- amorphous InGaZnO4 with a low mass density of 5.53 g cm⁻³, In atom (bonded to 5 O and 1 H; to 6 O without the defect; 1.80 Å from the defect) at an O vacancy holding one H (charge -1; as H on metal; the missing O was bonded to 2 In, 1 Ga and 1 Zn; nearest metals Zn at 1.6 Å, In at 2.0 Å, In at 2.7 Å, Ga at 3.3 Å and Zn at 3.4 Å): r2SCAN (remark: not checked against measurements; a learned potential made the glass; metals trap two of the electrons, and in HSE06 such forms are almost never as stable as charge +1; includes a lasting rearrangement of the glass; without the cell's charged background, about 0.2 eV higher per unit of positive charge; with the core hole its sign may differ) initial-state indium 1s core-electron binding energy minus its mean value in the film without defects -0.04 eV, defect-induced initial-state shift in the In 1s binding energy of the same atom 0.19 eV